Simulation summary

NbW3Se8 (space group Imm2)
functional: r2SCAN+D3(BJ)
lattice constant a: 3.341 angstrom
lattice parameter b: 25.89 angstrom
cell length c: 5.785 angstrom
mass per unit volume: 8.472 g/cm3
⟨d<sub>NN</sub>⟩: 2.537 angstrom

cubic Ca<sub>6</sub>HfS<sub>8</sub> (space group Fm-3m, #225)
functional: HSE06
lattice constant a: 11.31 angstrom
mass per unit volume: 3.099 g/cm3
⟨d<sub>NN</sub>⟩: 2.707 angstrom
d<sub>min</sub>(S–first shell): 2.570 angstrom
maximum first-shell bond length around sulfur: 2.840 angstrom

orthorhombic Ti<sub>4</sub>Mn<sub>3</sub>Ru (space group Pmmm, #47)
functional: PBEsol
lattice constant a: 2.974 angstrom
lattice parameter b: 4.217 angstrom
cell length c: 8.369 angstrom
mass per unit volume: 7.236 g/cm3
⟨d<sub>NN</sub>⟩: 2.542 angstrom
d<sub>min</sub>(Ru–first shell): 2.580 angstrom

orthorhombic La<sub>4</sub>Sc<sub>4</sub>Ge<sub>4</sub>CN (space group Cmmm, #65), +1.6% uniaxial deformation along [100]
functional: r2SCAN
lattice constant a: 6.394 angstrom
lattice parameter b: 15.95 angstrom
cell length c: 6.280 angstrom
mass per unit volume: 5.454 g/cm3
⟨d<sub>NN</sub>⟩: 2.566 angstrom
d<sub>min</sub>(Sc–first shell): 2.228 angstrom

AlB2-type molybdenum diboride
functional: r2SCAN
lattice constant a: 3.017 angstrom
cell length c: 3.324 angstrom
mass per unit volume: 7.451 g/cm3
⟨d<sub>NN</sub>⟩: 1.964 angstrom
d<sub>min</sub>(B–first shell): 1.742 angstrom
maximum first-shell bond length around boron: 1.742 angstrom
experimental value: a = 3.05, c = 3.11 Å (C32), density = 7.78 g/cm³ (hexagonal, theoretical density)

trigonal ScNb<sub>3</sub>C<sub>2</sub>P<sub>2</sub> (space group P3m1, #156), +1% uniaxial deformation along [1-100]
functional: r2SCAN
lattice constant a: 3.327 angstrom
cell length c: 11.80 angstrom
mass per unit volume: 6.052 g/cm3
⟨d<sub>NN</sub>⟩: 2.326 angstrom
d<sub>min</sub>(Nb–first shell): 2.231 angstrom
maximum first-shell bond length around niobium: 2.268 angstrom

trigonal Pu<sub>2</sub>O<sub>2</sub>S (plutonium(III) oxysulfide) (space group P-3m1, #164), +2.4% uniaxial deformation along [0001]
functional: PBEsol
lattice constant a: 3.787 angstrom
cell length c: 6.699 angstrom
mass per unit volume: 11.02 g/cm3
⟨d<sub>NN</sub>⟩: 2.398 angstrom
d<sub>min</sub>(S–first shell): 2.859 angstrom
maximum first-shell bond length around sulfur: 2.859 angstrom
experimental value: unstrained Pu2O2S (La2O3 type, P-3m1): a = 3.92, c = 6.76 Å; unstrained Pu2O2S (P-3m1): density = 9.95 g/cm³ (X-ray)

orthorhombic Ti<sub>5</sub>Al (space group Cmmm, #65), (001) plane strained biaxially by +1.6%
functional: r2SCAN
lattice constant a: 4.133 angstrom
lattice parameter b: 12.46 angstrom
cell length c: 3.975 angstrom
mass per unit volume: 4.320 g/cm3
⟨d<sub>NN</sub>⟩: 2.865 angstrom
d<sub>min</sub>(Ti–first shell): 2.863 angstrom

tetragonal AgCuAl<sub>2</sub>S<sub>4</sub> (space group I-42m, #121), (001) plane strained biaxially by +1.5%
functional: HSE06
lattice constant a: 5.373 angstrom
cell length c: 11.14 angstrom
mass per unit volume: 3.651 g/cm3
⟨d<sub>NN</sub>⟩: 2.323 angstrom
d<sub>min</sub>(Al–first shell): 2.286 angstrom
maximum first-shell bond length around aluminum: 2.286 angstrom

tetragonal LiY<sub>2</sub>Cu<sub>2</sub> (space group P4/mbm, #127), under 2 GPa pressure
functional: r2SCAN
lattice constant a: 7.565 angstrom
cell length c: 3.606 angstrom
mass per unit volume: 5.019 g/cm3
⟨d<sub>NN</sub>⟩: 2.782 angstrom
d<sub>min</sub>(Li–first shell): 3.010 angstrom
maximum first-shell bond length around lithium: 3.606 angstrom

rhombohedral CdGa<sub>2</sub>O<sub>4</sub> (cadmium gallate) (space group R3m, #160)
functional: HSE06
lattice constant a: 6.072 angstrom
cell length c: 60.16 angstrom
mass per unit volume: 6.554 g/cm3
⟨d<sub>NN</sub>⟩: 1.987 angstrom
experimental value: CdGa2O4 (spinel, Fd-3m): density = 6.62 g/cm³ (X-ray density)

monoclinic Ti<sub>4</sub>PbSiN<sub>2</sub> (space group P2/m, #10)
functional: PBEsol
lattice constant a: 5.315 angstrom
lattice parameter b: 3.029 angstrom
cell length c: 7.118 angstrom
mass per unit volume: 6.960 g/cm3
⟨d<sub>NN</sub>⟩: 2.245 angstrom
conventional unit-cell parameter β: 108.8 deg

wurtzite beryllium oxide
functional: HSE06
lattice constant a: 2.688 angstrom
cell length c: 4.363 angstrom
mass per unit volume: 3.043 g/cm3
⟨d<sub>NN</sub>⟩: 1.641 angstrom
d<sub>min</sub>(O–first shell): 1.641 angstrom
maximum first-shell bond length around oxygen: 1.649 angstrom
experimental value: a = 2.698, c = 4.376 Å (wurtzite), density = 3.025 g/cm³ (given as relative density)

tetragonal Na<sub>2</sub>ZnSnSe<sub>4</sub> (space group I-42m, #121)
functional: HSE06
lattice constant a: 7.704 angstrom
cell length c: 6.595 angstrom
mass per unit volume: 4.633 g/cm3
⟨d<sub>NN</sub>⟩: 2.709 angstrom
d<sub>min</sub>(Sn–first shell): 2.535 angstrom
maximum first-shell bond length around tin: 2.535 angstrom

orthorhombic BaSr<sub>2</sub>Hg<sub>4</sub> (space group Immm, #71)
functional: r2SCAN
lattice constant a: 4.313 angstrom
lattice parameter b: 5.033 angstrom
cell length c: 21.31 angstrom
mass per unit volume: 8.003 g/cm3
⟨d<sub>NN</sub>⟩: 3.172 angstrom

trigonal Ni<sub>2</sub>Au<sub>3</sub>CuSn<sub>6</sub> (space group P-31m, #162), (0001) plane strained biaxially by -0.5%
functional: r2SCAN
lattice constant a: 7.159 angstrom
cell length c: 5.344 angstrom
mass per unit volume: 10.39 g/cm3
⟨d<sub>NN</sub>⟩: 2.643 angstrom
d<sub>min</sub>(Au–first shell): 2.672 angstrom
maximum first-shell bond length around gold: 2.868 angstrom